First-principles data

Within LAK on r2SCAN geometries, an In atom (bonded to 5 O at 2.03 to 2.44 Å) in a-InGaZnO (In:Ga:Zn = 3:2:1) (pristine, quenched model 2) (remark: such values missed their lab check, which had only other elements; a learned potential made the glass) is found to have a ¹¹⁵In quadrupolar coupling constant C_Q of -267 MHz.